crystal & symmetry & method & E_f [eV atom⁻¹] \\
\hline
Ba₂PbPuS₅ & Cmc2₁, orthorhombic & r2SCAN+rVV10 & -1.80 \\
CePaTi₂O₈ & I4̄, tetragonal & r2SCAN & -3.59 \\
C₉H₉Br₃ & P1̄, triclinic & r2SCAN+rVV10 & -0.05 \\
Pb₂MnAlO₂(BO₃)₂ & P2₁/c, monoclinic & r2SCAN+U & -2.37 \\
FeRh₄Zn₂In & P4/mmm, tetragonal & r2SCAN & -0.43 \\
CoMn₂O₆ & C2/m, monoclinic & r2SCAN+U+rVV10 & -1.45 \\
Rb2Hg3Br8 & C2/m & r2SCAN+rVV10 & -0.97 \\
Ni₇Ge & Fm3̄m, cubic & r2SCAN & -0.10 \\
Sc₂NiPt₉ & P4/mmm, tetragonal & r2SCAN & -0.76 \\
Na₃Y₃TeS₈ & R3̄m, rhombohedral & r2SCAN & -1.70 \\
K₂SnS₄ & C2/m, monoclinic & r2SCAN+rVV10 & -0.90 \\
Y₆NbO₁₂ & R3̄, rhombohedral & r2SCAN & -3.62 \\